First-principles data

## K2ZnSi4O10 (#19)
r2SCAN + spin-orbit coupling results
valence spin splitting: 1 meV
conduction spin splitting: 0.00 meV

## Hg3BeTe4 (I-42m)
r2SCAN + spin-orbit coupling results
valence spin splitting: 2 meV
valence spin splitting coefficient α: 0.41 eV Å
conduction spin splitting: 2 meV
conduction spin splitting coefficient α: 0.51 eV Å

## C$_8$H$_{10}$O$_4$ (P$\bar{1}$)
r2SCAN + spin-orbit coupling results
valence spin splitting: 0.00 meV
valence spin splitting coefficient α: 0.00 eV Å
conduction spin splitting: 0.00 meV
conduction spin splitting coefficient α: 0.00 eV Å

## SbClF$_3$ (Pm)
r2SCAN + spin-orbit coupling results
valence spin splitting: 4 meV
conduction spin splitting: 0.00 meV
conduction spin splitting coefficient α: 0.06 eV Å

## Cu$_5$Rb$_3$O$_4$ (P2$_1$/c)
r2SCAN + spin-orbit coupling results
valence spin splitting: 0.00 meV
valence spin splitting coefficient α: 0.00 eV Å
conduction spin splitting: 0.00 meV
conduction spin splitting coefficient α: 0.00 eV Å

## K2HgTiO4 (#5)
r2SCAN + spin-orbit coupling results
valence spin splitting: 13 meV
conduction spin splitting: 0.00 meV
conduction spin splitting coefficient α: 0.05 eV Å

## C12H18CdN2O6 (C2/c)
r2SCAN + spin-orbit coupling results
valence spin splitting: 0.00 meV
valence spin splitting coefficient α: 0.00 eV Å
conduction spin splitting: 0.00 meV
conduction spin splitting coefficient α: 0.00 eV Å

## X2-Sc$_2$SiO$_5$
r2SCAN + spin-orbit coupling results
valence spin splitting: 0.00 meV
valence spin splitting coefficient α: 0.00 eV Å
conduction spin splitting: 0.00 meV
conduction spin splitting coefficient α: 0.00 eV Å

## HgK$_4$Sb$_2$ (R$\bar{3}$m)
r2SCAN + spin-orbit coupling results
valence spin splitting: 0.00 meV
valence spin splitting coefficient α: 0.00 eV Å
conduction spin splitting: 0.00 meV
conduction spin splitting coefficient α: 0.00 eV Å

## AuNaH$_3$ (P$\bar{1}$)
r2SCAN + spin-orbit coupling results
valence spin splitting: 0.00 meV
valence spin splitting coefficient α: 0.00 eV Å
conduction spin splitting: 0.00 meV
conduction spin splitting coefficient α: 0.00 eV Å

## NbOF$_3$ (P2$_1$2$_1$2$_1$)
r2SCAN + spin-orbit coupling results
valence spin splitting: 0.00 meV
conduction spin splitting: 0.00 meV

## LaPb$_4$Sb$_3$O$_{13}$ (R3m)
r2SCAN + spin-orbit coupling results
valence spin splitting: 32 meV
conduction spin splitting: 0.00 meV
conduction spin splitting coefficient α: 0.08 eV Å